DFT-r2SCAN run on Ta2Cd4O9 [#14], (10-1) surface finished: surface energy = 1.15 J/m2
r2SCAN+rVV10 run on Cs8S4H7Se3F [#6], (101) surface finished: surface energy = 0.23 J/m2
DFT-r2SCAN run on Y2Zr2O7 [Fd-3m], (110) surface finished: surface energy = 1.34 J/m2
DFT-r2SCAN run on CuSiP2 [I-42d], (100) surface finished: surface energy = 0.93 J/m2
DFT-r2SCAN run on ZnY2 [#62], (012) surface finished: surface energy = 1.26 J/m2
DFT-r2SCAN run on Ga2Ni [#71], (100) surface, non-spin-polarized finished: surface energy = 1.23 J/m2
r2SCAN+rVV10 run on PdRb2Cs2Te2Cl2 [#65], (110) surface finished: surface energy = 0.37 J/m2
DFT-r2SCAN run on Sn3Al2Ir3Ru3Ta5Li2 [#5], (22-3) surface (remark: may be polar) finished: surface energy = 2.18 J/m2